## wurtzite BeO, P$_{\mathrm{Be}}$ defect, q = +1
r2SCAN + T-matrix results
remark: not checked against measurements; the defect's scattering is probably a little low; a charged defect's resonance can depend on the cell's size
lowest resonance frequency in phonon scattering from the phase shifts, including broad resonances: 3.0 THz

## Mo(N(CH$_3$)$_2$)4/purge/SiH$_3$CH$_3$/purge thermal ALD process for Mo$_5$Si$_3$ on Mo$_5$Si$_3$(110) (Si termination), doses: 10 Pa for 2 s then 100 Pa for 10 s, with 5 s purges
a mean-field microkinetic model on rev-vdW-DF2 (worse than guessing on published processes) results
remark: this model missed its lab check; growth from the precursor alone may be false; the model has no sink for the precursor's carbon, so any that stays limits growth; saturation is unsure, as dense layers rebuild the surface; no growth of Mo5Si3, with solid C favoured; that may be false, as this functional puts deposition too far uphill; the precursor alone deposits more if its residues can form a compound; not yet steady
net Mo deposition per ALD cycle at 200 °C: 0.00 atoms/nm²
net Si deposition per ALD cycle at 200 °C: 0.017 atoms/nm²

## product complex of the gas-phase protolysis MgCp2 + HCOOH → Mg(HCOO)Cp + CpH, multiplicity = 1
PW6B95-D3(BJ)//ωB97X-D3(BJ) results
remark: not checked against measurements
enthalpy relative to the separated reactants at 298 K: -97.6 kJ mol⁻¹

## (0001) surface of β-Si$_3$N$_4$ bearing 6.0 F and 6.0 NH per nm², one impact of a neutral 25 eV Ar atom, perpendicular impact on a slab at 0 K, lateral offsets of 0.15 Å from H lying 0.7 Å above the uppermost host atom and 0.52 Å from N lying 0.2 Å below it, depth positive below that atom
r2SCAN molecular dynamics results
remark: the slab is thin for this impact; one trajectory, not a mean
depth of the projectile at t = 1.2 fs: -3.64 angstrom
depth of the projectile at t = 7.1 fs: -2.99 angstrom
depth of the projectile at t = 13 fs: -2.34 angstrom
depth of the projectile at t = 19 fs: -1.73 angstrom
depth of the projectile at t = 26.7 fs: -1.12 angstrom
depth of the projectile at t = 27.6 fs: -1.06 angstrom

## amorphous In-Ga-Zn oxide (In:Ga:Zn = 2:1:2), In atom (bonded to 5 O; 3.87 Å from the defect) at interstitial H (charge +1; as a hydroxyl; nearest metals Ga at 2.4 Å, Zn at 2.4 Å, Ga at 2.9 Å, Zn at 3.0 Å and In at 3.3 Å)
HSE06 on r2SCAN geometries results
remark: such values missed their lab check, which had only other elements; a learned potential made the glass
nuclear quadrupole interaction constant C_Q(¹¹⁵In): 226 MHz

## In_Si near the a-SiO$_2$/a-InGaZnO$_4$ interface (model 2), 5.7 Å from interface 1 in a-SiO$_2$, coordinated by 4 O
DFT-HSE06 results
remark: one site in one model
total spin magnetic moment (q = +1): 0.00 Bohr magnetons
distance from the In atom to its nearest bonded neighbor, O, in the +1 charge state: 1.943 angstrom
intrinsic atomic orbital (IAO) partial charge of In in charge state +1: 1.44 e

## rutile SnO$_2$, Bi$_{\mathrm{Sn}}$ defect, net magnetization 0 μB (q = +1), 1 μB (q = 0)
HSE06 + one-dimensional multiphonon theory results
remark: other routes probably dominate; such values missed their lab check badly, and real capture can be far faster
hole capture cross-section σ$_p$ at room temperature via direct multiphonon emission, defect charge q = 0 before capture: 2.7e-22 cm²
hole capture cross-section σ$_p$ at 150 K via direct multiphonon emission, defect charge q = 0 before capture: 1.1e-22 cm²
hole capture cross-section σ$_p$ at 450 K via direct multiphonon emission, defect charge q = 0 before capture: 1.1e-21 cm²
hole capture coefficient C$_p$ at room temperature by direct multiphonon capture, initial charge state 0: 2.7e-15 cm³/s
activation energy of the hole capture cross section near 300 K for charge state 0: 0.07 eV

## amorphous Al2O3 with 7.2 OH per nm², C atom (in a molecule with no bond to the surface; bonded to 2 H, C and Ru; one of 2 alike) of intact adsorbed tricarbonyl(2,3-dimethylbutadiene)ruthenium, coverage 0.90 per nm²
HSE06 ΔSCF on r2SCAN+rVV10 geometries results
remark: its lab check passed, but had no case like this; one small patch, and a learned potential made the glass; the surface is metastable, as it has a lower form
C 1s core ionization energy (relative to the vacuum level of the surface with no adsorbate, calibrated using one experimental peak): 289.39 eV